Task: estimate the r²SCAN on HSE06 geometries result for a substitutional nickel impurity at the boron site in c-BN (charge -1, spin 1, about Cs symmetry, nucleus: B with 4 N at 1.50 to 1.58 Å, 2.64 Å from the atom with the most spin, mean of 2 alike) (remark: in a test radical the isotropic part was over 25% off the all-electron value).
Answer: isotropic hyperfine parameter a for ¹¹B -2.73 MHz and ¹¹B anisotropic hyperfine constant b (A∥ = a + 2b) 1.16 MHz